Computed values

compound & space group & system & functional & remark & result \\
\hline
RbZn$_3$GaS$_5$ & No. 15 & - & DFT-r2SCAN & - & heat of formation -1.1 eV/atom \\
LaNi2Zn5 & Immm & - & DFT-r2SCAN & - & shear modulus 29 GPa; E-modulus 78 GPa \\
Na$_2$ScInS$_4$ & No. 10 & - & r2SCAN+rVV10 & - & donor level depth E$_C$ − E$_D$ (hydrogenic model) 58.5 meV; donor Bohr radius 9.0 Å; effective static dielectric constant seen by a point charge 13.6 \\
TlMgF3 & P63/mmc & (10-10) surface & r2SCAN+rVV10 & from the mean of two faces 0.5 eV apart & χ (semilocal DFT) 1.73 eV; ionization potential (semilocal DFT) 6.80 eV \\